First-principles data

| crystal | space group | system | theory | result |
|---|---|---|---|---|
| Ba5Bi2O2 | P4/mmm | - | r2SCAN, of the electrons alone, at long wavelengths | birefringence 0.238; refractive index 2.882 |
| cesium cadmium triiodide (CsCdI3) | P6_3/mmc | - | r2SCAN+rVV10 | formation energy -1.15 eV per atom |
| TlSb3S5 | P2_1/c | - | HSE06, with r2SCAN's spin-orbit correction | calculated band gap in the photodiode 2.06 eV |
| ZrLi2P2 | P-3m1 | (0001)-oriented surface | r2SCAN | surface energy 0.38 J/m² |
| tetradymite (Bi2Te2S) | R-3m | temperature: 600, carriers: holes, doping: 19 | phonons at Γ and the response to a field (r2SCAN+rVV10) | static permittivity, as AMSET was given it 59.8; polar phonon's effective energy 23 meV |
| Be5Te3Se2 | C2 | temperature: 300, mass of: Be, mass: 63.5 | Boltzmann equation in r2SCAN, with Be's mass set to 63.5 | share of the lattice thermal conductivity that is tunnelling between modes at 300 K by the Boltzmann equation in r2SCAN, with one element's mass changed 0.63 %; share of the heat-carrying phonons' scattering that is by four-phonon collisions at 300 K by the Boltzmann equation in r2SCAN, with one element's mass changed 6.8 %; free path beyond which half of the heat is carried at 300 K by the Boltzmann equation in r2SCAN, with one element's mass changed 121.2 nm; lattice thermal conductivity along a at 300 K by the Boltzmann equation in r2SCAN, with one element's mass changed 21.64 W/(m K); lattice thermal conductivity along b at 300 K by the Boltzmann equation in r2SCAN, with one element's mass changed 20.90 W/(m K); lattice thermal conductivity along c at 300 K by the Boltzmann equation in r2SCAN, with one element's mass changed 21.61 W/(m K) |
| Cd2Au | P6_3/mmc | - | r2SCAN | density 11.85 g/cm³; cohesive energy 2.01 eV/atom; states at Fermi level 0.236 per eV per atom |
| MgNiMn3O8 | R-3m | - | Boltzmann equation in the hybrid HSE06 | share of the lattice thermal conductivity that is tunnelling between modes at 300 K by the Boltzmann equation in HSE06 2.77 %; mean width of the phonons, as a share of their frequency, in HSE06 at 300 K 1.0 % |